Simulation summary

Compound; Symmetry; Theory; Frozen-geometry noncollinear (NCL) energy gain [meV per magnetic atom]; E(lowest coplanar or collinear) − E(noncoplanar) [meV per magnetic atom]; μ₀M (noncollinearity allowed) [T]
CaCu3Tc4O12; Im-3; r2SCAN+U; 15.0; 0.0; 0.09